With r2SCAN, we obtain for Al in place of Ge or Si at the interface of PtSi(110) on Si0.5Ge0.5(111) (1.25×10¹⁴ per cm²) (remark: an idealized interface; this method failed its lab check) an energy change on moving the impurity from the main interface site to the Ge site in the bulk of Si0.5Ge0.5 of 1.62 eV, an energy change on moving the impurity from the main interface site to the Si site in the bulk of Si0.5Ge0.5 of 1.59 eV, a ΔE (replacing Si in Si0.5Ge0.5 atomic layer 6, with respect to the main interface site) of 1.57 eV, a solute energy measured from the principal interface site (substitutional for Si, third Si0.5Ge0.5 atomic plane) of 1.46 eV, an energy with respect to the main interfacial site when replacing silicon in the first atomic layer of Si0.5Ge0.5 of 1.26 eV and a solute energy measured from the principal interface site (substitutional for Si, third PtSi atomic plane) of 0.03 eV.
Calculations on the Al0.5Ga0.5As/GaAs(001) heterojunction with an interfacial Te_As defect (areal density 1.56 × 10¹⁴ cm⁻²) with HSE06 yield an energy change on moving the impurity from the main interface site to the As site in the bulk of GaAs of -0.01 eV, a solute energy measured from the principal interface site (substitutional for As, third GaAs atomic plane) of 0.00 eV, an energy with respect to the main interfacial site when replacing arsenic in the first atomic layer of GaAs of 0.01 eV and an energy change on moving the impurity from the main interface site to the As site in the bulk of Al0.5Ga0.5As of -0.01 eV.
With r2SCAN, we obtain for interstitial Cu at the AlN/GaN(0001) interface (areal density 2.85 × 10¹⁴ cm⁻²) a ΔE (main interface site → interstitial site in bulk GaN) of -0.24 eV, an energy of an interstitial at the interface relative to the main interface site of 0.00 eV and a ΔE (main interface site → interstitial site in bulk AlN) of 0.58 eV.
Calculations on P_Ge or P_Si at the Si0.5Ge0.5/Ge(001) heterointerface (areal density 1.55 × 10¹⁴ cm⁻²) with r2SCAN (remark: the alloy is an ordered stand-in) yield a total energy with the impurity replacing Ge in the interior of Ge minus that with it at the main interface site of 0.22 eV, an energy at the substitutional site in the sixth Ge atomic layer relative to the main interface site of 0.22 eV, an energy difference ΔE (substitutional site in the 3rd Ge atomic plane minus main interfacial site) of 0.20 eV, an energy difference ΔE for Ge-site substitution in the first Ge atomic layer, measured from the main interface site of 0.11 eV, an energy with respect to the main interfacial site when replacing germanium in the first atomic layer of Si0.5Ge0.5 of 0.08 eV and a dopant energy on the Si lattice site in the second Si0.5Ge0.5 atomic layer from the interface, relative to the primary interface site of 0.07 eV.
With HSE06, we obtain for Pd in place of Co at the interface of CoSi2(111) on Si(111), type B (1.95×10¹⁴ per cm²) (remark: the contact is strongly strained; an idealized interface; the same calculation in r2SCAN failed its lab check) a dopant energy on the Co lattice site in the second CoSi2 atomic layer from the interface, relative to the primary interface site of 0.00 eV and an energy change on moving the impurity from the main interface site to the Co site in the bulk of CoSi2 of -0.62 eV.
With r2SCAN, we obtain for S_Si substitutional defect at the C54 TiSi2(311)/Si(111) interface (areal density 1.3 × 10¹⁴ cm⁻²) (remark: the contact is strongly strained; a lone dopant may differ; an idealized interface; this method failed its lab check) a total energy with the impurity replacing Si in the interior of Si minus that with it at the main interface site of 1.97 eV, an energy at the substitutional site in the sixth Si atomic layer relative to the main interface site of 1.85 eV, an energy difference ΔE (substitutional site in the 3rd Si atomic plane minus main interfacial site) of 1.38 eV, an energy at the substitutional site in the second Si atomic layer relative to the main interface site of 0.34 eV, an energy difference ΔE for Si-site substitution in the first Si atomic layer, measured from the main interface site of 0.82 eV and a substitutional site energy on the Si site in the first atomic layer of C54-TiSi2, relative to the main interface site of 0.00 eV.
With HSE06, we obtain for P_Si substitutional impurity at the Sc3Si5(11-20)∥Si(001) interface (areal density 1.12 × 10¹⁴ cm⁻²) (remark: an idealized interface; the same calculation in r2SCAN failed its lab check) a total energy with the impurity replacing Si in the interior of Si minus that with it at the main interface site of 1.40 eV, an energy difference ΔE (substitutional site in the 3rd Si atomic plane minus main interfacial site) of 0.80 eV, a solute energy measured from the principal interface site (substitutional for Si, third Sc3Si5 atomic plane) of 0.00 eV and an energy change on moving the impurity from the main interface site to the Si site in the bulk of Sc3Si5 of 0.61 eV.
With r2SCAN, we obtain for Ge in place of Si at the interface of ScSi(010) on Si(001) (1.69×10¹⁴ per cm²) (remark: an idealized interface; this method failed its lab check) a total energy with the impurity replacing Si in the interior of Si minus that with it at the main interface site of 0.16 eV, a relative energy (Si site in the 7th atomic layer of Si vs. main interface site) of 0.16 eV, an energy difference ΔE (substitutional site in the 3rd Si atomic plane minus main interfacial site) of 0.21 eV, an energy at the substitutional site in the second Si atomic layer relative to the main interface site of 0.20 eV, an energy difference ΔE for Si-site substitution in the first Si atomic layer, measured from the main interface site of 0.00 eV and a solute energy measured from the principal interface site (substitutional for Si, third ScSi atomic plane) of 0.08 eV.
Calculations on W in place of Ni at the interface of NiSi2(110) on Si(110) (1.59×10¹⁴ per cm²) with HSE06 (remark: another sort of site lies lower; a nearly equal site gives another shift; an idealized interface; the same calculation in r2SCAN failed its lab check) yield an energy with respect to the main interfacial site when replacing nickel in the first atomic layer of NiSi2 of 0.24 eV, an energy of an interstitial at the interface relative to the main interface site of -0.32 eV, a dopant energy on the Ni lattice site in the second NiSi2 atomic layer from the interface, relative to the primary interface site of 0.00 eV and an energy change on moving the impurity from the main interface site to the Ni site in the bulk of NiSi2 of -0.32 eV.
Calculations on Bi_Si substitutional impurity at the NiSi(212)∥Si(001) interface (areal density 1.69 × 10¹⁴ cm⁻²) with r2SCAN (remark: the contact is strongly strained; a lone dopant may differ; an idealized interface; this method failed its lab check) yield a total energy with the impurity replacing Si in the interior of Si minus that with it at the main interface site of 1.04 eV, a relative energy (Si site in the 7th atomic layer of Si vs. main interface site) of 0.92 eV, an energy difference ΔE (substitutional site in the 3rd Si atomic plane minus main interfacial site) of 0.30 eV, an energy at the substitutional site in the second Si atomic layer relative to the main interface site of 0.09 eV, an energy difference ΔE for Si-site substitution in the first Si atomic layer, measured from the main interface site of 0.00 eV and an energy change on moving the impurity from the main interface site to the Si site in the bulk of NiSi of 1.83 eV.
Calculations on S_Si substitutional impurity at the Y3Si5(0001)∥Si(111) interface (areal density 1.3 × 10¹⁴ cm⁻²) with HSE06 (remark: a lone dopant may differ; an idealized interface; the same calculation in r2SCAN failed its lab check) yield a total energy with the impurity replacing Si in the interior of Si minus that with it at the main interface site of 2.78 eV, an energy difference ΔE (substitutional site in the 3rd Si atomic plane minus main interfacial site) of 2.56 eV, a dopant energy on the Si lattice site in the second Y3Si5 atomic layer from the interface, relative to the primary interface site of 0.00 eV and an energy change on moving the impurity from the main interface site to the Si site in the bulk of Y3Si5 of -0.06 eV.
With r2SCAN, we obtain for As_Si substitutional impurity at the Ti5Si3(0001)∥Si(111) interface (areal density 1.95 × 10¹⁴ cm⁻²) (remark: another sort of site lies lower; the contact is strongly strained; an idealized interface; this method failed its lab check) a dopant energy on the Si lattice site in the second Ti5Si3 atomic layer from the interface, relative to the primary interface site of 0.00 eV, a solute energy measured from the principal interface site (substitutional for Si, third Ti5Si3 atomic plane) of 0.24 eV, an energy of an interstitial at the interface relative to the main interface site of -0.50 eV, a ΔE (main interface site → interstitial site in bulk Ti5Si3) of -1.19 eV and an energy change on moving the impurity from the main interface site to the Si site in the bulk of Ti5Si3 of 0.19 eV.
Calculations on Se in place of As at the interface of In0.5Al0.5As on In0.5Ga0.5As(001) (1.44×10¹⁴ per cm²) with HSE06 yield an energy change on moving the impurity from the main interface site to the As site in the bulk of In0.5Ga0.5As of -0.06 eV, a solute energy measured from the principal interface site (substitutional for As, third In0.5Ga0.5As atomic plane) of 0.00 eV, an energy with respect to the main interfacial site when replacing arsenic in the first atomic layer of In0.5Ga0.5As of 0.02 eV and an energy change on moving the impurity from the main interface site to the As site in the bulk of In0.5Al0.5As of 0.11 eV.
Calculations on As in place of Si at the interface of SiO2 on Si(001), rough model (1.69×10¹⁴ per cm²) with r2SCAN (remark: another sort of site lies lower; a nearly equal site gives another shift; energies inside the oxide are probably several eV too high; an idealized interface; this method failed its lab check) yield an energy change on moving the impurity from the main interface site to the Si site in the bulk of SiO2 of 6.55 eV and an energy change on moving the impurity from the main interface site to the O site in the bulk of SiO2 of 1.13 eV.
Calculations on Se_Ge or Se_Si substitutional defect at the NiSi0.5Ge0.5(10-1)/Si0.5Ge0.5(111) interface (areal density 1.88 × 10¹⁴ cm⁻²) with r2SCAN (remark: an idealized interface; this method failed its lab check) yield an energy change on moving the impurity from the main interface site to the Ge site in the bulk of Si0.5Ge0.5 of 2.55 eV, an energy change on moving the impurity from the main interface site to the Si site in the bulk of Si0.5Ge0.5 of 2.62 eV, a ΔE (replacing Si in Si0.5Ge0.5 atomic layer 6, with respect to the main interface site) of 2.56 eV, a solute energy measured from the principal interface site (substitutional for Ge, third Si0.5Ge0.5 atomic plane) of 1.89 eV, an energy with respect to the main interfacial site when replacing germanium in the first atomic layer of Si0.5Ge0.5 of 1.42 eV and an energy with respect to the main interfacial site when replacing germanium in the first atomic layer of NiSi0.5Ge0.5 of 0.00 eV.
Calculations on an interstitial F atom at the Si0.5Ge0.5-on-Ge(001) interface (areal density 1.55 × 10¹⁴ cm⁻²) with r2SCAN (remark: the alloy is an ordered stand-in) yield a ΔE (interstitial in Ge bulk minus main interface site) of 0.26 eV, an energy of an interstitial at the interface relative to the main interface site of 0.00 eV and a ΔE (main interface site → interstitial site in bulk Si0.5Ge0.5) of 0.11 eV.
Calculations on B incorporated on Ge or Si sites at the SiO2/Si0.75Ge0.25(001) heterojunction interface (areal density 1.66 × 10¹⁴ cm⁻²) with r2SCAN (remark: energies inside the insulator are largely the cost of charging the slab; an idealized interface; this method failed its lab check) yield an energy change on moving the impurity from the main interface site to the Ge site in the bulk of Si0.75Ge0.25 of 0.44 eV, an energy change on moving the impurity from the main interface site to the Si site in the bulk of Si0.75Ge0.25 of 0.43 eV, a ΔE (replacing Ge in Si0.75Ge0.25 atomic layer 6, with respect to the main interface site) of 0.45 eV, a solute energy measured from the principal interface site (substitutional for Si, third Si0.75Ge0.25 atomic plane) of 0.38 eV, a dopant energy on the Si lattice site in the second Si0.75Ge0.25 atomic layer from the interface, relative to the primary interface site of 0.00 eV and a dopant energy on the Ge lattice site in the second Si0.75Ge0.25 atomic layer from the interface, relative to the primary interface site of 0.25 eV.
Calculations on Al_Si substitutional impurity at the ScSi(010)∥Si(001) interface (areal density 1.69 × 10¹⁴ cm⁻²) with HSE06 (remark: a nearly equal site gives another shift; a lone dopant may differ; an idealized interface; the same calculation in r2SCAN failed its lab check) yield a total energy with the impurity replacing Si in the interior of Si minus that with it at the main interface site of 1.29 eV, an energy difference ΔE (substitutional site in the 3rd Si atomic plane minus main interfacial site) of 0.05 eV, an energy at the substitutional site in the second Si atomic layer relative to the main interface site of 0.00 eV and an energy change on moving the impurity from the main interface site to the Si site in the bulk of ScSi of 0.98 eV.